First-principles data

According to r2SCAN+rVV10, melt-quenched amorphous (Ta2O5)0.385(ZrO2)0.462(La2O3)0.154 (remark: a learned potential made the glass) has a harmonic heat capacity at 500 K of 0.389 J g⁻¹ K⁻¹ and a harmonic heat capacity at 600 K of 0.402 J g⁻¹ K⁻¹. According to r2SCAN+rVV10, melt-quenched amorphous (ZrO2)0.693(Al2O3)0.307 (remark: a learned potential made the glass) has a harmonic heat capacity at 500 K of 0.671 J g⁻¹ K⁻¹ and a harmonic heat capacity at 600 K of 0.699 J g⁻¹ K⁻¹. According to r2SCAN+rVV10, melt-quenched amorphous (GeO2)0.356(SiO2)0.289(TiO2)0.244(Ta2O5)0.111 (remark: a learned potential made the glass) has a harmonic heat capacity at 100 K of 0.196 J g⁻¹ K⁻¹, a harmonic heat capacity at 150 K of 0.292 J g⁻¹ K⁻¹, a harmonic heat capacity at 200 K of 0.368 J g⁻¹ K⁻¹, a harmonic heat capacity at 250 K of 0.429 J g⁻¹ K⁻¹, a harmonic heat capacity at room temperature of 0.477 J g⁻¹ K⁻¹ and a harmonic heat capacity at 400 K of 0.546 J g⁻¹ K⁻¹. According to r2SCAN+rVV10, amorphous Zr59Y35Ti6 oxide (remark: a learned potential made the glass) has a harmonic heat capacity at 100 K of 0.183 J g⁻¹ K⁻¹, a harmonic heat capacity at 150 K of 0.288 J g⁻¹ K⁻¹, a harmonic heat capacity at 200 K of 0.367 J g⁻¹ K⁻¹, a harmonic heat capacity at 250 K of 0.424 J g⁻¹ K⁻¹, a harmonic heat capacity at room temperature of 0.465 J g⁻¹ K⁻¹ and a harmonic heat capacity at 400 K of 0.515 J g⁻¹ K⁻¹. According to r2SCAN+rVV10, melt-quenched amorphous (SiO2)0.58(BaO)0.26(ZrO2)0.16 (remark: a learned potential made the glass) has a harmonic heat capacity at 100 K of 0.213 J g⁻¹ K⁻¹, a harmonic heat capacity at 150 K of 0.307 J g⁻¹ K⁻¹, a harmonic heat capacity at 200 K of 0.381 J g⁻¹ K⁻¹, a harmonic heat capacity at 250 K of 0.440 J g⁻¹ K⁻¹, a harmonic heat capacity at room temperature of 0.488 J g⁻¹ K⁻¹ and a harmonic heat capacity at 400 K of 0.559 J g⁻¹ K⁻¹. According to r2SCAN+rVV10, melt-quenched amorphous (SiO2)0.895(Li2O)0.066(B2O3)0.039 (remark: a learned potential made the glass) has a harmonic heat capacity at 100 K of 0.280 J g⁻¹ K⁻¹, a harmonic heat capacity at 150 K of 0.438 J g⁻¹ K⁻¹, a harmonic heat capacity at 200 K of 0.572 J g⁻¹ K⁻¹, a harmonic heat capacity at 250 K of 0.684 J g⁻¹ K⁻¹, a harmonic heat capacity at room temperature of 0.779 J g⁻¹ K⁻¹ and a harmonic heat capacity at 400 K of 0.924 J g⁻¹ K⁻¹. At the r2SCAN+rVV10 level, melt-quenched amorphous (Al2O3)0.473(TiO2)0.45(La2O3)0.078 (remark: a learned potential made the glass) shows a harmonic heat capacity at 500 K of 0.799 J g⁻¹ K⁻¹ and a harmonic heat capacity at 600 K of 0.835 J g⁻¹ K⁻¹. According to r2SCAN+rVV10, melt-quenched amorphous (SnO2)0.83(Ga2O3)0.17 (remark: a learned potential made the glass) has a harmonic heat capacity at 500 K of 0.471 J g⁻¹ K⁻¹ and a harmonic heat capacity at 600 K of 0.488 J g⁻¹ K⁻¹. At the r2SCAN+rVV10 level, melt-quenched amorphous (TiO2)0.919(Bi2O3)0.081 (remark: a learned potential made the glass) shows a harmonic heat capacity at 500 K of 0.632 J g⁻¹ K⁻¹ and a harmonic heat capacity at 600 K of 0.655 J g⁻¹ K⁻¹. At the r2SCAN level, a-Ta52Mo38Ni10 (at.%) (remark: a learned potential made the glass; some cells are partly ordered) shows a harmonic heat capacity at 100 K of 0.127 J g⁻¹ K⁻¹, a harmonic heat capacity at 150 K of 0.153 J g⁻¹ K⁻¹, a harmonic heat capacity at 200 K of 0.165 J g⁻¹ K⁻¹, a harmonic heat capacity at 250 K of 0.171 J g⁻¹ K⁻¹, a harmonic heat capacity at room temperature of 0.175 J g⁻¹ K⁻¹ and a harmonic heat capacity at 400 K of 0.178 J g⁻¹ K⁻¹. According to r2SCAN+rVV10, amorphous Si85Ti15 oxide (remark: a learned potential made the glass) has a harmonic heat capacity at 100 K of 0.265 J g⁻¹ K⁻¹, a harmonic heat capacity at 150 K of 0.410 J g⁻¹ K⁻¹, a harmonic heat capacity at 200 K of 0.531 J g⁻¹ K⁻¹, a harmonic heat capacity at 250 K of 0.633 J g⁻¹ K⁻¹, a harmonic heat capacity at room temperature of 0.719 J g⁻¹ K⁻¹ and a harmonic heat capacity at 400 K of 0.850 J g⁻¹ K⁻¹. According to r2SCAN+rVV10, melt-quenched amorphous (HfO2)0.55(SiO2)0.45 (remark: a learned potential made the glass) has a harmonic heat capacity at 500 K of 0.441 J g⁻¹ K⁻¹ and a harmonic heat capacity at 600 K of 0.462 J g⁻¹ K⁻¹. At the r2SCAN+rVV10 level, melt-quenched amorphous (In2O3)0.389(SiO2)0.347(SnO2)0.153(ZnO)0.111 (remark: a learned potential made the glass) shows a harmonic heat capacity at 100 K of 0.182 J g⁻¹ K⁻¹, a harmonic heat capacity at 150 K of 0.264 J g⁻¹ K⁻¹, a harmonic heat capacity at 200 K of 0.329 J g⁻¹ K⁻¹, a harmonic heat capacity at 250 K of 0.378 J g⁻¹ K⁻¹, a harmonic heat capacity at room temperature of 0.415 J g⁻¹ K⁻¹ and a harmonic heat capacity at 400 K of 0.466 J g⁻¹ K⁻¹. According to r2SCAN+rVV10, melt-quenched amorphous Ag10Ge17Se45S28 (at.%) (remark: a learned potential made the glass) has a harmonic heat capacity at 100 K of 0.238 J g⁻¹ K⁻¹, a harmonic heat capacity at 150 K of 0.289 J g⁻¹ K⁻¹, a harmonic heat capacity at 200 K of 0.317 J g⁻¹ K⁻¹, a harmonic heat capacity at 250 K of 0.333 J g⁻¹ K⁻¹, a harmonic heat capacity at room temperature of 0.343 J g⁻¹ K⁻¹ and a harmonic heat capacity at 400 K of 0.353 J g⁻¹ K⁻¹. According to r2SCAN+rVV10, melt-quenched amorphous Si0.7Sr0.3O1.279N0.281 (remark: a learned potential made the glass) has a harmonic heat capacity at 100 K of 0.235 J g⁻¹ K⁻¹, a harmonic heat capacity at 150 K of 0.350 J g⁻¹ K⁻¹, a harmonic heat capacity at 200 K of 0.443 J g⁻¹ K⁻¹, a harmonic heat capacity at 250 K of 0.520 J g⁻¹ K⁻¹, a harmonic heat capacity at room temperature of 0.583 J g⁻¹ K⁻¹ and a harmonic heat capacity at 400 K of 0.677 J g⁻¹ K⁻¹. According to r2SCAN+rVV10, melt-quenched amorphous (SnO2)0.642(In2O3)0.235(ZnO)0.123 (remark: a learned potential made the glass) has a harmonic heat capacity at 500 K of 0.437 J g⁻¹ K⁻¹ and a harmonic heat capacity at 600 K of 0.451 J g⁻¹ K⁻¹. According to r2SCAN+rVV10, amorphous Ge8S65Te27 (remark: a learned potential made the glass) has a harmonic heat capacity at 500 K of 0.394 J g⁻¹ K⁻¹ and a harmonic heat capacity at 600 K of 0.398 J g⁻¹ K⁻¹. According to r2SCAN+rVV10, melt-quenched amorphous (Al2O3)0.575(SiO2)0.252(TiO2)0.173 (remark: a learned potential made the glass) has a harmonic heat capacity at 500 K of 0.977 J g⁻¹ K⁻¹ and a harmonic heat capacity at 600 K of 1.03 J g⁻¹ K⁻¹. According to r2SCAN, a-Mo68Ni18P14 (at.%) (remark: a learned potential made the glass) has a harmonic heat capacity at 500 K of 0.302 J g⁻¹ K⁻¹ and a harmonic heat capacity at 600 K of 0.305 J g⁻¹ K⁻¹. According to r2SCAN, a-Cu62Y38 (at.%) (remark: a learned potential made the glass) has a harmonic heat capacity at 500 K of 0.336 J g⁻¹ K⁻¹ and a harmonic heat capacity at 600 K of 0.337 J g⁻¹ K⁻¹. At the r2SCAN+rVV10 level, melt-quenched amorphous (Ta2O5)0.6(La2O3)0.24(Al2O3)0.16 (remark: a learned potential made the glass) shows a harmonic heat capacity at 500 K of 0.379 J g⁻¹ K⁻¹ and a harmonic heat capacity at 600 K of 0.393 J g⁻¹ K⁻¹. At the r2SCAN+rVV10 level, melt-quenched amorphous Ge19Si28Se40S13 (at.%) (remark: a learned potential made the glass) shows a harmonic heat capacity at 500 K of 0.415 J g⁻¹ K⁻¹ and a harmonic heat capacity at 600 K of 0.420 J g⁻¹ K⁻¹. According to r2SCAN+rVV10, melt-quenched amorphous Ge8As28Se59S5 (at.%) (remark: a learned potential made the glass) has a harmonic heat capacity at 100 K of 0.226 J g⁻¹ K⁻¹, a harmonic heat capacity at 150 K of 0.271 J g⁻¹ K⁻¹, a harmonic heat capacity at 200 K of 0.294 J g⁻¹ K⁻¹, a harmonic heat capacity at 250 K of 0.307 J g⁻¹ K⁻¹, a harmonic heat capacity at room temperature of 0.314 J g⁻¹ K⁻¹ and a harmonic heat capacity at 400 K of 0.322 J g⁻¹ K⁻¹. According to r2SCAN+rVV10, amorphous Zr54Si35Hf11 oxide (remark: a learned potential made the glass) has a harmonic heat capacity at 500 K of 0.577 J g⁻¹ K⁻¹ and a harmonic heat capacity at 600 K of 0.603 J g⁻¹ K⁻¹. According to r2SCAN+rVV10, amorphous In55Ga21Sn14W10 oxide (remark: a learned potential made the glass) has a harmonic heat capacity at 100 K of 0.165 J g⁻¹ K⁻¹, a harmonic heat capacity at 150 K of 0.240 J g⁻¹ K⁻¹, a harmonic heat capacity at 200 K of 0.297 J g⁻¹ K⁻¹, a harmonic heat capacity at 250 K of 0.340 J g⁻¹ K⁻¹, a harmonic heat capacity at room temperature of 0.371 J g⁻¹ K⁻¹ and a harmonic heat capacity at 400 K of 0.411 J g⁻¹ K⁻¹. At the r2SCAN+rVV10 level, melt-quenched amorphous (Ta2O5)0.342(SiO2)0.456(HfO2)0.201 (remark: a learned potential made the glass) shows a harmonic heat capacity at 100 K of 0.145 J g⁻¹ K⁻¹, a harmonic heat capacity at 150 K of 0.213 J g⁻¹ K⁻¹, a harmonic heat capacity at 200 K of 0.266 J g⁻¹ K⁻¹, a harmonic heat capacity at 250 K of 0.309 J g⁻¹ K⁻¹, a harmonic heat capacity at room temperature of 0.342 J g⁻¹ K⁻¹ and a harmonic heat capacity at 400 K of 0.389 J g⁻¹ K⁻¹. According to r2SCAN+rVV10, melt-quenched amorphous As26S74 (at.%) (remark: a learned potential made the glass) has a harmonic heat capacity at 500 K of 0.553 J g⁻¹ K⁻¹ and a harmonic heat capacity at 600 K of 0.560 J g⁻¹ K⁻¹. At the r2SCAN+rVV10 level, melt-quenched amorphous (Ta2O5)0.73(Al2O3)0.27 (remark: a learned potential made the glass) shows a harmonic heat capacity at 100 K of 0.136 J g⁻¹ K⁻¹, a harmonic heat capacity at 150 K of 0.203 J g⁻¹ K⁻¹, a harmonic heat capacity at 200 K of 0.256 J g⁻¹ K⁻¹, a harmonic heat capacity at 250 K of 0.297 J g⁻¹ K⁻¹, a harmonic heat capacity at room temperature of 0.329 J g⁻¹ K⁻¹ and a harmonic heat capacity at 400 K of 0.372 J g⁻¹ K⁻¹. At the r2SCAN+rVV10 level, melt-quenched amorphous (La2O3)0.613(BaO)0.29(HfO2)0.097 (remark: a learned potential made the glass) shows a harmonic heat capacity at 500 K of 0.351 J g⁻¹ K⁻¹ and a harmonic heat capacity at 600 K of 0.357 J g⁻¹ K⁻¹. At the r2SCAN+rVV10 level, melt-quenched amorphous Si56H44 (1.948 g/cc) (remark: a learned potential made the glass) shows a harmonic heat capacity at 100 K of 0.340 J g⁻¹ K⁻¹, a harmonic heat capacity at 150 K of 0.525 J g⁻¹ K⁻¹, a harmonic heat capacity at 200 K of 0.689 J g⁻¹ K⁻¹, a harmonic heat capacity at 250 K of 0.820 J g⁻¹ K⁻¹, a harmonic heat capacity at room temperature of 0.922 J g⁻¹ K⁻¹ and a harmonic heat capacity at 400 K of 1.06 J g⁻¹ K⁻¹. At the r2SCAN+rVV10 level, melt-quenched amorphous In9As34Se57 (at.%) (remark: a learned potential made the glass) shows a harmonic heat capacity at 500 K of 0.303 J g⁻¹ K⁻¹ and a harmonic heat capacity at 600 K of 0.305 J g⁻¹ K⁻¹. According to r2SCAN+rVV10, melt-quenched amorphous (ZnO)0.471(Ga2O3)0.216(WO3)0.222(In2O3)0.092 (remark: a learned potential made the glass) has a harmonic heat capacity at 500 K of 0.480 J g⁻¹ K⁻¹ and a harmonic heat capacity at 600 K of 0.496 J g⁻¹ K⁻¹.